Formula; Symmetry; Case; Theory; Computed band gap [eV]
monoclinic CaSn₃O₄; Cm; external pressure of 2 GPa; LDA; 1.00